formula; space group; system; functional; calculated bandgap energy [eV]
Na3ReH6; Fm-3m; -; PBEsol+SOC; 0.00
CaMgHg2Zn3S7; Cm; at 0.5 gigapascals; HSE06 hybrid DFT; 2.42
Hf2NbSe2Te4; P3m1; +3% biaxial strain in the (0001) plane; revTPSS; 0.00
YCd2Ga2; I4/mmm; -; WC; 0.00